Q: What does HSE06 give for Ag3 Cu1 Hg2 S4 Se4 Sn2 (P1, triclinic) (remark: doubtful: it includes the strain energy of another functional's geometry)?
A: The energy of mixing from Cu2HgSnS2Se2 and Ag2HgSnS2Se2 in the P1 structure is 8.954 meV/atom.

Q: What does PBEsol give for Ag1 Cu1 Hg1 S2 Se2 Sn1 (P1, triclinic)?
A: The energy of mixing from Cu2HgSnS2Se2 and Ag2HgSnS2Se2 in the P1 structure is 3.842 meV/atom.